Computed values

[r²SCAN] monoclinic nickel platinum germanide NiPtGe2 (space group #11): volume = 15 Å³/atom
[r²SCAN] Ca3Ni7B2 (space group R-3m): theoretical band gap = 0.0 eV
[r²SCAN] Fe3B4 (space group Immm): shear modulus = 163 GPa, Young's modulus = 405 GPa
[HSE06, with r2SCAN's spin-orbit correction] tetragonal Zn2SiTe4 (space group #121): theoretical band gap in the cell = 1.71 eV